DFT results

Q: What does HISS give for As on O's site in α-Al2O3 in R-3c (net spin 0 μB at charge +3 and 1 μB at charge +2, in a metastable form at charge +3) (remark: it has rearranged away from the named sites; one charge is never the lowest (negative U))?
A: The mass-weighted displacement ΔQ between charge states +3 and +2 is 3.81 amu^½ Å and the largest single-atom relaxation between charge states +3 and +2 is 0.36 Å.